First-principles data

With rVV10, we obtain for CaZn<sub>2</sub> in Imma a V/N of 21.3 Å³ per atom.